First-principles data

Ca2AuAs (P2_1/m, monoclinic); r2SCAN meta-GGA; theoretical density 5.92 g/cm³; decomposition energy ΔE_d (compound minus competing phases) 5 meV atom⁻¹; cohesive energy E_c 3.76 eV per atom
Cu2AlBS4 (I-4, tetragonal); r2SCAN meta-GGA; theoretical density 3.77 g/cm³; decomposition energy ΔE_d (compound minus competing phases) 12 meV atom⁻¹; cohesive energy E_c 4.37 eV per atom
GaAlSeS (P6_3mc, hexagonal); r2SCAN meta-GGA; theoretical density 3.58 g/cm³; decomposition energy ΔE_d (compound minus competing phases) 50 meV atom⁻¹; cohesive energy E_c 3.83 eV per atom
KSrBi(BO3)2 (P21/m); r2SCAN+rVV10; theoretical density 5.02 g/cm³; decomposition energy ΔE_d (compound minus competing phases) 35 meV atom⁻¹; cohesive energy E_c 5.61 eV per atom
WSi2O7 (P4_22_12, tetragonal); r2SCAN meta-GGA; theoretical density 3.91 g/cm³; decomposition energy ΔE_d (compound minus competing phases) 40 meV atom⁻¹; cohesive energy E_c 6.42 eV per atom
ZnBeS2 (P4_12_12, tetragonal); r2SCAN meta-GGA; theoretical density 3.27 g/cm³; decomposition energy ΔE_d (compound minus competing phases) 68 meV atom⁻¹; cohesive energy E_c 3.83 eV per atom
NdAg2In (Fm-3m, cubic); r2SCAN meta-GGA; theoretical density 8.86 g/cm³; decomposition energy ΔE_d (compound minus competing phases) -13 meV atom⁻¹; DOS at E_F 0.32 per eV per atom
HgCd7Te8 (F-43m, cubic); r2SCAN+rVV10; theoretical density 6.02 g/cm³; decomposition energy ΔE_d (compound minus competing phases) 2 meV atom⁻¹; cohesive energy E_c 2.35 eV per atom